Simulation summary

| Formula | Space group | Case | Theory | Remark | Fraction of the adsorbate-free film's ballistic conductance along the same lattice direction |
|---|---|---|---|---|---|
| titanium disilicide | No. 70 | self-supporting film (orientation (001), thickness 1.07 nm), axes chosen so that a < b < c, 5-atomic-layer slab, ordered fluorine overlayer on the upper surface, coverage 5.1 atoms nm⁻², 300 K, current in the [1-10] direction | RPBE on rescaled r²SCAN geometries | not checked against measurements; for the clean film: functionals differ widely on its moments | 0.956 |
| rhodium | No. 225 | self-supporting film (orientation (111), thickness 1.76 nm), 8 atomic layers thick, top surface covered by an ordered fluorine overlayer at 8 atoms nm⁻², T = 300 K, current ∥ [1-21] | r2SCAN meta-GGA | not checked against measurements; for the clean film: the relaxation wasn't fully converged; for the clean film: magnetic here, unlike the bulk, perhaps spuriously; for the clean film: its moments are unsure; for the clean film: functionals differ widely on its moments | 0.920 |